Calculated properties

Task: estimate the r2SCAN meta-GGA result for Ca2Pd4BiSb3 (#115).
Answer: interband imaginary permittivity ε″ at 0.5 eV 89, interband imaginary permittivity ε″ at 0.75 eV 50, interband imaginary permittivity ε″ at 1 eV 25, interband imaginary permittivity ε″ at 1.25 eV 26, interband imaginary permittivity ε″ at 1.5 eV 17 and interband imaginary permittivity ε″ at 2 eV 6.8

Task: estimate the r2SCAN meta-GGA result for CoTeSe2 (#12).
Answer: interband imaginary permittivity ε″ at 0.5 eV 7.1, interband imaginary permittivity ε″ at 0.75 eV 18, interband imaginary permittivity ε″ at 1 eV 30, interband imaginary permittivity ε″ at 1.25 eV 28, interband imaginary permittivity ε″ at 1.5 eV 26 and interband imaginary permittivity ε″ at 2 eV 19

Q: What does r2SCAN+rVV10 give for BaSrMgRh (#160)?
A: The interband imaginary permittivity ε″ at 3 eV is 6.6 and the interband imaginary permittivity ε″ at 5 eV is 2.3.

Q: What does r2SCAN meta-GGA give for CaMgAuAl (#38)?
A: The interband imaginary permittivity ε″ at 3 eV is 12 and the interband imaginary permittivity ε″ at 5 eV is 3.8.

Task: estimate the r2SCAN+rVV10 result for Rb3Ag2CaCl9 (#164).
Answer: interband imaginary permittivity ε″ at 3 eV 0.00 and interband imaginary permittivity ε″ at 5 eV 0.04

Task: estimate the r2SCAN meta-GGA result for Ca8MgCu2 (#12).
Answer: interband imaginary permittivity ε″ at 0.5 eV 104, interband imaginary permittivity ε″ at 0.75 eV 51, interband imaginary permittivity ε″ at 1 eV 29, interband imaginary permittivity ε″ at 1.25 eV 16, interband imaginary permittivity ε″ at 1.5 eV 11 and interband imaginary permittivity ε″ at 2 eV 5.8

Task: estimate the r2SCAN meta-GGA result for NiIr2Ga3 (#123).
Answer: interband imaginary permittivity ε″ at 0.5 eV 41, interband imaginary permittivity ε″ at 0.75 eV 23, interband imaginary permittivity ε″ at 1 eV 42, interband imaginary permittivity ε″ at 1.25 eV 26, interband imaginary permittivity ε″ at 1.5 eV 22 and interband imaginary permittivity ε″ at 2 eV 15

Q: What does r2SCAN meta-GGA give for Ca2AuZn7 (#115)?
A: The interband imaginary permittivity ε″ at 0.5 eV is 121, the interband imaginary permittivity ε″ at 0.75 eV is 56, the interband imaginary permittivity ε″ at 1 eV is 27, the interband imaginary permittivity ε″ at 1.25 eV is 19, the interband imaginary permittivity ε″ at 1.5 eV is 19 and the interband imaginary permittivity ε″ at 2 eV is 9.1.

Task: estimate the r2SCAN meta-GGA result for Pd5PtSn4 (#71).
Answer: interband imaginary permittivity ε″ at 0.5 eV 68, interband imaginary permittivity ε″ at 0.75 eV 43, interband imaginary permittivity ε″ at 1 eV 30, interband imaginary permittivity ε″ at 1.25 eV 24, interband imaginary permittivity ε″ at 1.5 eV 19 and interband imaginary permittivity ε″ at 2 eV 18

Task: estimate the r2SCAN meta-GGA result for TiVPt2 (P4/mmm).
Answer: interband imaginary permittivity ε″ at 0.5 eV 37, interband imaginary permittivity ε″ at 0.75 eV 39, interband imaginary permittivity ε″ at 1 eV 34, interband imaginary permittivity ε″ at 1.25 eV 38, interband imaginary permittivity ε″ at 1.5 eV 45 and interband imaginary permittivity ε″ at 2 eV 33

Task: estimate the r2SCAN meta-GGA result for Hf3Pd4Zn4 (#71).
Answer: interband imaginary permittivity ε″ at 0.5 eV 92, interband imaginary permittivity ε″ at 0.75 eV 61, interband imaginary permittivity ε″ at 1 eV 41, interband imaginary permittivity ε″ at 1.25 eV 31, interband imaginary permittivity ε″ at 1.5 eV 23 and interband imaginary permittivity ε″ at 2 eV 16

Q: What does r2SCAN meta-GGA give for Pd6Te (#166)?
A: The interband imaginary permittivity ε″ at 0.5 eV is 77, the interband imaginary permittivity ε″ at 0.75 eV is 44, the interband imaginary permittivity ε″ at 1 eV is 34, the interband imaginary permittivity ε″ at 1.25 eV is 29, the interband imaginary permittivity ε″ at 1.5 eV is 25 and the interband imaginary permittivity ε″ at 2 eV is 18.

Q: What does r2SCAN meta-GGA give for TiPt14Cu (P4/mmm)?
A: The interband imaginary permittivity ε″ at 0.5 eV is 151, the interband imaginary permittivity ε″ at 0.75 eV is 97, the interband imaginary permittivity ε″ at 1 eV is 68, the interband imaginary permittivity ε″ at 1.25 eV is 49, the interband imaginary permittivity ε″ at 1.5 eV is 46 and the interband imaginary permittivity ε″ at 2 eV is 28.

Q: What does r2SCAN meta-GGA give for Sc2CoZnC (#123)?
A: The interband imaginary permittivity ε″ at 0.5 eV is 48, the interband imaginary permittivity ε″ at 0.75 eV is 32, the interband imaginary permittivity ε″ at 1 eV is 22, the interband imaginary permittivity ε″ at 1.25 eV is 19, the interband imaginary permittivity ε″ at 1.5 eV is 17 and the interband imaginary permittivity ε″ at 2 eV is 12.

Task: estimate the r2SCAN meta-GGA result for Ti2TaPd8 (C2/m).
Answer: interband imaginary permittivity ε″ at 3 eV 26 and interband imaginary permittivity ε″ at 5 eV 8.1

Q: What does r2SCAN meta-GGA give for Ag2Zn4Al (#166)?
A: The interband imaginary permittivity ε″ at 3 eV is 7.7 and the interband imaginary permittivity ε″ at 5 eV is 2.1.